| formula | space group | case | theory | remark | result |
|---|---|---|---|---|---|
| amorphous Al$_{2}$O$_{3}$ surface bearing 7.2 OH groups per nm² | - | reaction O-H* + MoCl5 → O-MoCl4* + HCl at a full inhibitor layer of methanesulfonic acid (bound by MeSO3H + OH* → CH3SO3* + H2O; 3.6 per nm²), less one molecule per cell,, surface cell area 1.11 nm² | r²SCAN+rVV10 | one patch of a glass that a learned potential made; the slab has a lower form | Bader charge of the reacting O atom at the transition state -1.22 e; Bader charge of the reacting H atom at the transition state 0.51 e; Bader charge of the reacting Mo atom at the transition state 2.21 e; Bader charge of the reacting Cl atom at the transition state -0.52 e |
| t-Hf$_{0.5}$Zr$_{0.5}$O$_{2}$ (110) slab in vacuum (P42/nmc, 6 cation layers) | - | indices defined for lattice constants 3.6, 3.6, 5.2 Å, hafnium and zirconium occupying alternate planes, double-sided adsorption with 3 H$_{2}$O per side in a 26 Å² cell | r²SCAN+rVV10 | not checked against measurements; some molecules are loosely bound and turn easily; sensitive to the arrangement of H | spacing between cation layers 1 and 2 (counted from the face with the higher vacuum level) 2.531 Å; spacing between cation layers 2 and 3 (counted from the face with the higher vacuum level) 2.525 Å; spacing between cation layers 3 and 4 (counted from the face with the higher vacuum level) 2.534 Å; spacing between cation layers 4 and 5 (counted from the face with the higher vacuum level) 2.526 Å; spacing between cation layers 5 and 6 (counted from the face with the higher vacuum level) 2.532 Å |
| Gd-substituted Pbca Hf$_{0.5}$Zr$_{0.5}$O$_{2}$ (antipolar orthorhombic), Gd/(all cations) = 6.25%, compensating O vacancy site fraction = 1.56% | - | coherent with the (111) plane of the polar phase at +2% biaxial strain, in its own most stable orientation, one SQS supercell (Hf$_{15}$Zr$_{15}$Gd$_{2}$O$_{63}$) | LDA | not checked against measurements | shortest edge of the pseudocubic cell 5.038 Å; middle edge of the pseudocubic cell 5.083 Å; longest edge of the pseudocubic cell 5.242 Å |
| wurtzite GaN doped with 4.17% Y on the cation sites | - | fully relaxed, single Ga$_{46}$Y$_{2}$N$_{48}$ SQS, single domain | HSE06 | the same calculation in r2SCAN+rVV10 missed its lab check | piezoelectric constant d33 3.4 pm/V; piezoelectric constant d31 -1.7 pm/V; piezoelectric constant d15 -3.3 pm/V; piezoelectric constant d33,f of a clamped film (along c) 2.46 pm/V |
| CCC* + C* formation from the star isomer of C4* on the Si-terminated (110) surface of Mo$_{3}$Si | - | star-C4: three bare carbon atoms around a fourth | rev-vdW-DF2 | this method missed its lab check; the surface itself rearranges | activation barrier from the adsorbed reactant 0.30 eV |
| bare Cu(111) | - | 3-hexyne adsorbed, 0.88 nm² cell, gas at 10 Pa | transition-state theory on rev-vdW-DF2//r²SCAN+rVV10 | this method missed its lab check on desorption | log10 of the equilibrium fractional coverage by the intact molecule, ignoring reactions (250 °C) -1.1 |
| Ta$_{2}$Si | I4/mcm | V_TaV_Si | RPBE | the same calculation in r2SCAN missed its lab check on diffusion in compounds | migration barrier (in the basal plane) 1.34 eV; activation energy of diffusion, formation plus migration (in the basal plane, stoichiometric crystal at 300 °C) 6.12 eV; migration barrier (along c) 0.63 eV; activation energy of diffusion, formation plus migration (along c, stoichiometric crystal at 300 °C) 5.41 eV |
| a-InGaZnO (In:Ga:Zn = 2:1:1) | - | O atom (bonded to 1 In, 1 Ga and 2 Zn; 2.70 Å from the defect) at interstitial H (charge +1; as a hydroxyl; nearest metals Zn at 2.3 Å, Ga at 2.4 Å, Zn at 2.9 Å, Zn at 3.0 Å and In at 3.0 Å) | LAK on r²SCAN geometries | such values missed their lab check; a learned potential made the glass; the structure isn't a minimum in HSE06 | quadrupole coupling C_Q of ¹⁷O 0.91 MHz |
| h-BN-like AlN with 41.7% Cr substitution on the cation sublattice, layers constrained to be planar | - | stress-free, Al$_{28}$Cr$_{20}$N$_{48}$ SQS supercell, one configuration | LDA | not checked against measurements; an electronic state is unsure; a structure has almost no gap, so the k-mesh may be too coarse; a structure wasn't relaxed in its final electronic state; sensitive to the k-mesh or electronic state | energy relative to the wurtzite phase -67.4 meV per formula unit |
| graphite (0001) | - | one impact of a neutral 14 eV Ar atom, θ$_{i}$ = 45° from the normal, impact parameters b$_{1}$ = 2.00 Å and b$_{2}$ = 1.01 Å (both top-layer C), T$_{s}$ = 0 K | r²SCAN molecular dynamics | one trajectory, not a mean | kinetic energy of the atoms that stay (at the run's end, after 174 fs) 4.18 eV; gain in potential energy (at the run's end, after 174 fs) 2.26 eV; energy carried off by the damping that stands for the surrounding solid (at the run's end, after 174 fs) 1.37 eV |
| neutral Cl atom interacting with a neutral Sc atom in vacuum | - | lowest-energy electronic solution found, vs. two non-interacting atoms | scalar-relativistic LDA | not checked against measurements | interaction energy (0.15 Å apart) 12194.1 eV; interaction energy (0.2 Å apart) 6999.0 eV; interaction energy (0.25 Å apart) 4486.4 eV; interaction energy (0.3 Å apart) 3013.5 eV; interaction energy (0.35 Å apart) 2059.6 eV; interaction energy (0.4 Å apart) 1457.5 eV |
| thermal ALD of ruthenium on Ru(0001) with RuCl4 as the precursor, followed by O2 and then NH3 | - | doses: 10 Pa for 2 s then 100 Pa for 10 s then 100 Pa for 10 s, with 5 s purges | a mean-field microkinetic model on RPBE//rev-vdW-DF2 (worse than guessing on published processes) | this model missed its lab check; etching; that may be false, as this functional puts deposition too far uphill; etching may be this functional's error | net Ru growth per cycle (400 °C) -2.9 atoms/nm² |
| splitting of surface-bound SiCl$_{3}$OC(CH$_{3}$)(CHC(CH$_{3}$)(O)) into surface-bound acac and SiCl$_{3}$ fragments on the RhSi(011) slab terminated by silicon (structure type MnP, cell edges b < a < c) | - | acac: acetylacetonate | r²SCAN+rVV10//rev-vdW-DF2 | the same calculation in rev-vdW-DF2 missed its lab check | energy of the transition state relative to the gas-phase reactant -0.67 eV |
| shorted Al$_{0.75}$Sc$_{0.25}$N thin-film capacitor (wurtzite structure, (0001) orientation) with TiB$_{2}$(0001) electrodes terminated by titanium | - | 8 cation planes thick, ordered alloy with zigzag chains of the rarer cation, AlB2-type TiB2 strained to fit the film, abrupt single-domain model, planes counted from the interface that the polarization points away from | r²SCAN+rVV10 | not checked against measurements; the electrode is strained by up to 6.8% | density of states at the Fermi level in cation plane 1 0.085 per eV per cation; density of states at the Fermi level in cation plane 2 0.0058 per eV per cation; density of states at the Fermi level in cation plane 3 0.0012 per eV per cation; density of states at the Fermi level in cation plane 4 0.00015 per eV per cation; density of states at the Fermi level in cation plane 5 0.00020 per eV per cation; density of states at the Fermi level in cation plane 6 0.0011 per eV per cation |
| gaseous MoF2(OH) | - | name: difluoro(hydroxo)molybdenum | r²SCAN-D4//ωB97X-D3(BJ) | the doublet is spin-contaminated, so the true gap may differ much | electronic energy of the doublet relative to the quartet 0.51 eV |
| H$_{2}$ adsorbed on H-precovered Rh(111) with 13.9 H atoms per nm² | - | supercell area of 1.01 nm² | r²SCAN+rVV10//rev-vdW-DF2 | the same calculation in rev-vdW-DF2 missed its lab check on clean surfaces; the slab's lower magnetic state isn't used | adsorption energy (negative if bound) -0.38 eV |
| gaseous MoCl(OMe) | - | name: chloro(methoxo)molybdenum | ωB97M-V//ωB97X-D3(BJ) | - | Mo 4d share of the orbital emptied by vertical ionization 51 %; Mo 5s share of the orbital emptied by vertical ionization 23 %; O 2p share of the orbital emptied by vertical ionization 13 %; Cl 3p share of the orbital emptied by vertical ionization 6 %; share of the orbital emptied by vertical ionization that lies outside the free atoms' occupied shells 6 %; root-mean-square radius of the orbital emptied by vertical ionization 1.6 Å |
| gas-phase reaction MoOF4 + Si(OOH)(OSiH3)3 → MoO(OOSi(OSiH3)3)F3 + HF | - | second reactant: a molecular model of a hydroperoxide; surface modeled: silica | transition-state theory with Eckart tunneling on ωB97M-V//ωB97X-D3(BJ) | not checked against measurements; another of the model's groups binds in the highest saddle, which may lie too low | log10 of the reaction probability per collision (100 °C, high-pressure limit) -11.3; log10 of the reaction probability per collision (200 °C, high-pressure limit) -10.5; log10 of the reaction probability per collision (300 °C, high-pressure limit) -10.0; log10 of the reaction probability per collision (400 °C, high-pressure limit) -9.6 |
| gas-phase reaction Al(CH3)ClI → AlI + CH3Cl | - | - | ωB97M(2)//PBE0-D3(BJ) | not checked against measurements | reaction enthalpy at 298 K 285.3 kJ/mol |
| gaseous Ti(CH3O)I3 | - | - | ωB97X-D3(BJ) | - | dipole moment 3.59 D |
| Mo | Im$\bar{3}$m | freestanding 2.9 nm thick membrane with (110) surface orientation, made, 13-layer slab | RPBE on rescaled r²SCAN geometries | this method missed its lab check on elements' work functions | work function 4.39 eV |
| hydrogenated amorphous carbon with 36 atomic percent hydrogen (simulated as C$_{96}$H$_{54}$) | - | one Ar atom, at the bottleneck of a single glass model, 21-ring of C atoms, centered 1.32 Å from the nearest atom of the undeformed glass, closest gas–glass pair Ar–H at 2.17 Å | r²SCAN on r²SCAN+rVV10 geometries | not checked against measurements; the glass is a bond-switching model | barrier to permeation (highest point of the easiest path through the glass, relative to the free gas) 1.97 eV; barrier to diffusion (highest point of the easiest path through the glass, relative to the lowest site) 2.06 eV |
| water molecule taken up intact or as two OH groups by an amorphous oxide of indium, gallium and zinc in the atomic ratio 2:1:3 | - | at a site beside a void where it rests at charge 0 as two hydroxyls, with O bonded to Zn at 2.08 Å, In at 2.20 Å, In at 2.30 Å, and O bonded to Zn at 2.00 Å, Zn at 2.01 Å, Zn at 2.31 Å, Fermi level at the conduction band minimum, against water vapour | HISS | a learned potential made the glass; not checked against measurements, and a related check on crystals missed; without dispersion; one site in one model; includes a lasting rearrangement of the glass | formation energy (charge 0) -1.11 eV |
| non-crystalline AlN | - | reaction Al-N + NH3 → Al-NH2 + H-N of one molecule with one Al-N bond, at one 2.06 Å bond picked as typical, with the attacked Al bonded to 4 N, and the leaving N to 5 Al at angles of 90°, 96°, 110° and 154° to the bond, in the product | r²SCAN+rVV10 | a learned potential made the glass; other bonds change too; the molecule falls apart with no barrier | distance from the attacked Al to the leaving N 3.09 Å; distance from the attacked Al to the molecule's N 1.94 Å; distance from the molecule's N to the transferred H 1.96 Å; distance from the leaving N to the transferred H 1.02 Å |